Simulation summary

| crystal | symmetry | system | theory | remark | distance from P to its nearest atom (at the core, charge +1) [Å] | Löwdin charge of P (at the core, charge +1) [e] | distance of its best site from the core's centre (charge +1) [Å] | excess Voronoi volume of its best site in the clean core (charge +1) [%] |
|---|---|---|---|---|---|---|---|---|
| SiC | F-43m | substitutional P on the Si site at the C core of the Lomer edge dislocation, Burgers vector 1/2⟨110⟩, line along ⟨110⟩, glide plane (001), core structure: 5/7 ring, one defect per 12.3 Å of line | DFT (r2SCAN) | the crystal between the cell's cores is strongly sheared | 1.75 | 1.40 | 3.7 | -10.2 |